According to r2SCAN, the Sb(Si)-C(i) complex in silicon-I (charge 0, Cs symmetry, local vibrational mode: the 2nd highest of 3, mainly a stretch of Si-C) has a KE(defect C)/KE(mode) of 0.75, a mode KE fraction on one Si at 1.77 Å from defect C (higher of 2 values) of 0.19, a lesser of the fractional contributions to the mode kinetic energy from the 2 Si neighbours 1.77 Å away from the C of the defect of 0.06 and a tilt of the defect C atom's oscillation direction away from ⟨100⟩ of 12 °.

According to r2SCAN, the C(Si)-Cu(i) complex in α-quartz silica (charge +1, C2 symmetry, local vibrational mode: the 2nd highest of 4, in a phonon gap) (remark: the structure may be metastable in r2SCAN) has a KE(defect C)/KE(mode) of 0.49, a squared amplitude of the normalised mass-weighted eigenvector on one O atom at a distance of 1.43 Å from the defect C of 0.14, a squared amplitude of the normalised mass-weighted eigenvector on one O atom at a distance of 1.44 Å from the defect C of 0.12 and an angle of the mode eigenvector to the crystallographic c axis at the defect's carbon atom of 88 °.

At the r2SCAN level, a vacancy of O next to interstitial H in monoclinic HfO2 (P21/c) (charge -1, at a 4-fold site of O, C1 symmetry, local vibrational mode: the 2nd highest of 3) shows a KE(defect H)/KE(mode) of 0.94 and a squared amplitude of the normalised mass-weighted eigenvector on one O atom at a distance of 2.22 Å from the defect H of 0.04.

According to r2SCAN, the Ti(Si)-H(i) complex in β-silicon nitride (P6_3/m, no. 176) (charge -2, Cs symmetry, local vibrational mode: the 6th highest of 7, mostly of atoms other than the defect's H, in a phonon gap) has a normalised kinetic energy distribution (KED) weight of the Si atom contributing more to the mode out of 2 nearby of 0.04 and a fraction of the mode's kinetic energy on a nearby Si atom (smaller contribution of 2 such atoms) of 0.04.

According to r2SCAN, the F(i)-O(i) complex in 4H-silicon carbide (4H polytype, charge +1, Cs symmetry, local vibrational mode: the only one, mainly a stretch of C-O) has a fraction of the mode's kinetic energy on a C atom 1.39 Å from the defect's O atom of 0.52, a KE(defect O)/KE(mode) of 0.44 and an angle of the mode eigenvector to the crystallographic c axis at the defect's oxygen atom of 68 °.

At the r2SCAN level, the Al(Ga)-F(i) complex in alpha-gallium nitride (charge +1, Cs symmetry, local vibrational mode: the 3rd highest of 7, mainly a stretch of N-F) (remark: may lie within the host's longitudinal optical band) shows a KE(defect F)/KE(mode) of 0.25, a proportion of the vibrational mode's kinetic energy carried by an N neighbour 1.85 Å away from the Al of the defect (greater share of 2 such neighbours) of 0.19, a fraction of the mode's kinetic energy on an N atom 1.85 Å from the defect's Al (smaller fraction of 2 such atoms) of 0.17, a squared amplitude of the normalised mass-weighted eigenvector on one N atom at a distance of 1.87 Å from the defect Al of 0.16, a squared amplitude of the normalised mass-weighted eigenvector on one N atom at a distance of 1.53 Å from the defect F of 0.10 and a fraction of the mode's kinetic energy on a nearby N atom of 0.03.

According to r2SCAN, the La(Al)-H(i) complex in α-alumina (R-3c, no. 167) (charge -1, C1 symmetry, local vibrational mode: the 3rd highest of 3) has a KE(defect H)/KE(mode) of 0.89, a squared amplitude of the normalised mass-weighted eigenvector on one O atom at a distance of 2.01 Å from the defect H of 0.04, a squared amplitude of the normalised mass-weighted eigenvector on one O atom at a distance of 2.10 Å from the defect H of 0.02 and an angle of the mode eigenvector to the crystallographic c axis at the defect's hydrogen atom of 89 °.